Calculated properties

* InAl₃P₄ (P4̄3m), Agᵢ defect, ordered alloy: r2SCAN with HSE06 band edges + a hydrogenic model with r2SCAN's band mass (remark: a lower state may be missing; less sure for a partly filled d or f shell; the host's gap may be too narrow) (+1/0) defect level above the top of the valence band 2.32 eV, (+1/0) defect level below the bottom of the conduction band 0.08 eV
* beta-Ga₂O₃ (C2/m), Hᵢ–Li_Ga complex, Ga site, CN = 4 (O), d_avg = 1.84 Å, M = 1 μB (q = 0), 0 μB (q = -1): DD-r2SCAN (0/-1) defect level above the top of the valence band 2.14 eV, (0/-1) defect level below the bottom of the conduction band 3.41 eV
* ZrSiO₄ (I4₁/amd), Cr_Zr defect: r2SCAN with HSE06 band edges (remark: less sure for a partly filled d or f shell; the carriers may be the host's own; a charge may not be stable; the host's gap may be too narrow; this method missed its lab check) (+2/+1) defect level above the top of the valence band 0.36 eV, (+2/+1) defect level below the bottom of the conduction band 6.09 eV
* MgAl2O4 spinel (Fd-3m), interstitial Zn: hybrid DFT (HSE06) (remark: a lower state may be missing; a charge may not be stable; the host's gap may be too narrow; this method missed its lab check) (0/-2) defect level above the top of the valence band 6.95 eV, (0/-2) defect level below the bottom of the conduction band 0.23 eV
* monoclinic HfO2 (P21/c), S on O's site next to Sc on Hf's site, in its lowest form at each charge: DFT (r2SCAN) (remark: not checked against measurements) (+1/-1) defect level above the top of the valence band 1.56 eV, pressure dependence of the (+1/-1) level above EV, d(ET − EV)/dP -2 meV/GPa, pressure coefficient of the (+1/-1) transition level relative to the conduction band, as depth below the CBM 7 meV/GPa
* wurtzite GaN, Sn_Ga–Mn_Ga complex, most stable geometry for each charge state: DFT (r2SCAN) (remark: not checked against measurements) (+1/0) defect level above the top of the valence band 1.06 eV, pressure dependence of the (+1/0) level above EV, d(ET − EV)/dP 13 meV/GPa, pressure coefficient of the (+1/0) transition level relative to the conduction band, as depth below the CBM 23 meV/GPa
* 4H-SiC (P63mc), Cl on C's site next to a vacancy of Si, on the hexagonal site of Si and the quasi-cubic site of C, net spin 1 μB at charge +2 and 2 μB at charge +1: DD-r2SCAN (remark: the spin is unsure; may be a broken-symmetry spin state) (+2/+1) defect level above the top of the valence band 1.07 eV, (+2/+1) defect level below the bottom of the conduction band 2.44 eV
* MgO (Fm-3m), Sn on Mg's site, net spin 1 μB at charge +1 and 0 μB at charge 0: DFT (r2SCAN) (remark: one charge is never the lowest (negative U); this method missed its lab check) (+1/0) defect level above the top of the valence band 3.59 eV, (+1/0) defect level below the bottom of the conduction band 2.10 eV
* Si-I, Clᵢ–Se_Si complex, most stable geometry for each charge state: DFT (r2SCAN) (+1/0) defect level above the top of the valence band 0.74 eV, pressure dependence of the (+1/0) level above EV, d(ET − EV)/dP -12 meV/GPa, pressure coefficient of the (+1/0) transition level relative to the conduction band, as depth below the CBM -6 meV/GPa
* an adatom of H on free-standing monolayer 1T-SnS2: hybrid DFT (HSE06) (remark: a charge is only barely stable; such values missed their lab check) (0/-1) defect level above the top of the valence band 2.42 eV, (0/-1) defect level below the bottom of the conduction band 0.11 eV, vacuum-referenced (0/-1) charge transition level -5.03 eV
* wurtzite AlN (P6₃mc), Va_Al–Si_Al complex, net magnetization 2 μB (q = 0), 1 μB (q = -1): hybrid DFT (HSE06) (0/-1) defect level above the top of the valence band 2.00 eV, (0/-1) defect level below the bottom of the conduction band 3.60 eV
* substitutional Se at one S site next to a vacant S site in the same S plane of freestanding single-layer 2H-MoS₂: rev-vdW-DF2 (remark: such values missed their lab check) (0/-1) defect level above the top of the valence band 1.59 eV, (0/-1) defect level below the bottom of the conduction band 0.14 eV, vacuum-referenced (0/-1) charge transition level -4.57 eV
* greenockite (CdS), Kᵢ defect: r2SCAN+rVV10 with HSE06 band edges + a hydrogenic model with r2SCAN's band mass (remark: a lower state may be missing) (+1/0) defect level above the top of the valence band 2.20 eV, (+1/0) defect level below the bottom of the conduction band 0.03 eV
* Bi₃SbTe₆ (R3̄m), Bᵢ defect, ordered alloy: r2SCAN+rVV10 with HSE06 band edges + a hydrogenic model with r2SCAN's band mass (remark: a lower state may be missing; spin-orbit coupling matters here, and is left out; this method missed its lab check) (+1/0) defect level above the top of the valence band 0.70 eV, (+1/0) defect level below the bottom of the conduction band 0.00 eV
* In3AlAs4 (#215), bromine-for-arsenic substitution, an ordered alloy: r2SCAN+rVV10 with HSE06 band edges + a hydrogenic model with r2SCAN's band mass (remark: spin-orbit coupling matters here, and is left out) (+2/+1) defect level above the top of the valence band 1.01 eV, (+2/+1) defect level below the bottom of the conduction band 0.02 eV, (+1/0) defect level above the top of the valence band 1.03 eV, (+1/0) defect level below the bottom of the conduction band 0.00 eV
* HfZrO₄ (Pc), Hᵢ–W_Hf complex, net magnetization 0 μB (q = +3), 1 μB (q = +2): DD-r2SCAN (remark: the pair isn't bound at some charges) (+3/+2) defect level above the top of the valence band 3.18 eV, (+3/+2) defect level below the bottom of the conduction band 3.15 eV
* Ga₃AlP₄ (P4̄3m), H_P defect, ordered alloy: DD-RSH-CAM (remark: a charge may not be stable) (0/-1) defect level above the top of the valence band 1.86 eV, (0/-1) defect level below the bottom of the conduction band 0.51 eV, (-1/-2) defect level above the top of the valence band 1.91 eV, (-1/-2) defect level below the bottom of the conduction band 0.46 eV
* galena (PbS) (Fm3̄m), B_Pb defect: HSE06 + a hydrogenic model with r2SCAN's band mass (remark: spin-orbit coupling matters here, and is left out; this method missed its lab check) (+1/0) defect level above the top of the valence band 0.80 eV, (+1/0) defect level below the bottom of the conduction band 0.00 eV
* GaAl₇N₈ (Cm), Au_Ga defect, ordered alloy: DD-RSH-CAM (remark: spin-orbit coupling matters here, and is left out; less sure for a partly filled d or f shell; a charge may not be stable) (+4/+1) defect level above the top of the valence band 0.28 eV, (+4/+1) defect level below the bottom of the conduction band 5.70 eV
* Ga₇AlAs₈ (F4̄3m), Pb_Al defect, ordered alloy: DD-RSH-CAM (remark: spin-orbit coupling matters here, and is left out; this method missed its lab check) (+1/0) defect level above the top of the valence band 1.50 eV, (+1/0) defect level below the bottom of the conduction band 0.21 eV
* InGaZnO₄ (P2/m), Va_In–Ga_Zn complex, ordered-cation cell, In site, coordination number 6 (O), d_avg = 2.19 Å, M = 2 μB (q = +2), M = 1 μB (q = +1): HISS (remark: the same atoms are lower as another defect; this method missed its lab check) (+2/+1) defect level above the top of the valence band 1.18 eV, (+2/+1) defect level below the bottom of the conduction band 2.86 eV
* zinc-blende GaAs, Zn_Ga–As_Ga complex, most stable geometry for each charge state: DFT (r2SCAN) (0/-1) defect level above the top of the valence band 0.81 eV, pressure dependence of the (0/-1) level above EV, d(ET − EV)/dP 22 meV/GPa, pressure coefficient of the (0/-1) transition level relative to the conduction band, as depth below the CBM 88 meV/GPa
* GaAlSb₂ (P4̄m2), Pd_Ga defect, ordered alloy: hybrid DFT (HSE06) (remark: spin-orbit coupling matters here, and is left out; may be too deep; less sure for a partly filled d or f shell; a lower state may be missing) (0/-1) defect level above the top of the valence band 0.44 eV, (0/-1) defect level below the bottom of the conduction band 0.66 eV
* anatase TiO₂, Y_Ti defect, net magnetization 1 μB (q = 0), 0 μB (q = -1): HISS (remark: the same atoms are lower as another defect; this method missed its lab check) (0/-1) defect level above the top of the valence band 1.59 eV, (0/-1) defect level below the bottom of the conduction band 2.88 eV